compound, symmetry, case, method, calculated band gap [eV]
RuCuAl2, "P4/mmm, no. 123", -, BEEF-vdW, 0.0
AgCd2AlSe4, Cm, -3% uniaxial strain along [100], HSE06, 1.3
MnIrCoPb, "F-43m, no. 216", -, HSE06, 0.0
Ta5Ru, "Cmmm, no. 65", shear strain of +3% between the [010] and [100] directions, HSE06, 0.0